We ran Stillinger-Weber (force field) on Cd4Hg2STe5 in P3m1, No. 156 (under uniaxial strain of +2% in the [0001] direction) and found that its strain-induced change in total energy is 2.384 meV per atom and its σ_uniaxial (tensile > 0) is 1.184 GPa. We ran DFT (PBEsol) on AlBN2 in P3m1, No. 156 (-4.5% biaxial (0001) strain at constant perpendicular cell length) and found that its strain-induced change in total energy is 69.34 meV per atom and its mean biaxial stress (tension positive) is -33.02 GPa. When MoSeTe in P-6m2, No. 187 (under biaxial strain of -2.25% in the (0001) plane) is calculated with SevenNet-0+D3(BJ) (machine-learned potential), the strain-induced change in total energy is 13.32 meV per atom and the mean biaxial stress (tension positive) is -4.380 GPa. We ran PET-OMat-S+D3(BJ) (machine-learned potential) on tsumoite (bismuth monotelluride) (under biaxial strain of -0.5% in the (0001) plane) and found that its strain-induced change in total energy is 0.264 meV per atom and its mean biaxial stress (tension positive) is -0.248 GPa. When Cu2PbO2 in C2/c, No. 15 (-2.25% biaxial (010) strain at constant perpendicular cell length) is calculated with DFT (r2SCAN), the strain-induced change in total energy is 8.777 meV per atom and the mean biaxial stress (tension positive) is -4.000 GPa. We ran DFT (PBE) on 2H-silver gallium oxide (under biaxial strain of -2.4% in the (0001) plane) and found that its strain-induced change in total energy is 13.71 meV per atom and its mean biaxial stress (tension positive) is -7.360 GPa. When BST50 (BaSrTi2O6) in Cm, No. 8 (+2% biaxial (001) strain at constant perpendicular cell length) is calculated with MACE-MPA-0+D3(BJ) (machine-learned potential), the strain-induced change in total energy is 8.044 meV per atom and the mean biaxial stress (tension positive) is 4.696 GPa. When wurtzite indium(III) antimonide in P63mc, No. 186 (under uniaxial strain of +2.4% in the [1-100] direction) is calculated with DFT (PBE), the strain-induced change in total energy is 3.201 meV per atom and the σ_uniaxial (tensile > 0) is 1.227 GPa. When ordered Cd0.8Hg0.2S in P3m1, No. 156 (under uniaxial strain of +0.8% in the [0001] direction) is calculated with PET-OMAD-S (machine-learned potential), the strain-induced change in total energy is 0.357 meV per atom and the σ_uniaxial (tensile > 0) is 0.553 GPa. We ran PET-MAD-S 1.6 (machine-learned potential) on TiMoN in I41md (-2.4% uniaxial strain along [100]) and found that its strain-induced change in total energy is 8.607 meV per atom and its σ_uniaxial (tensile > 0) is -9.463 GPa. We ran PET-OMat-S (machine-learned potential) on Cu2ZnSnSSe3 in Cm, No. 8 (+3% biaxial (001) strain at constant perpendicular cell length) and found that its strain-induced change in total energy is 15.43 meV per atom and its mean biaxial stress (tension positive) is 3.358 GPa. We ran r²SCAN+rVV10 on Ge2Ga2Te5 in P-3m1, No. 164 (under biaxial strain of +2.4% in the (0001) plane) (remark: doubtful) and found that its strain-induced change in total energy is 8.672 meV per atom.